DFT results

hybrid DFT (HSE06) run on ordered NbW₀.₅Mo₀.₅ [P4/mmm] finished: calculated energy band gap = 0.0 eV
hybrid DFT (HSE06) run on K₂TeBr₄I₂ [I4/mmm] finished: calculated energy band gap = 2.2 eV
BEEF-vdW run on Nb₄C₃ [R3m] finished: calculated energy band gap = 0.0 eV
B1WC run on Ga₂AlN₂P [Imm2], +1.5% (100) biaxial strain, out-of-plane dimension fixed finished: calculated energy band gap = 0.9 eV